Crystal; Space group; System; Functional; Result
RhLi7; Fm-3m, No. 225; +3.38% shear strain between [001] and [110]; HSE06 hybrid DFT; theoretical band-gap energy 0.0 eV
Co6VSi4; P-6m2; on the lattice of Co6ZrSi4; r2SCAN meta-GGA; magnetization M 0.3 μ_B/atom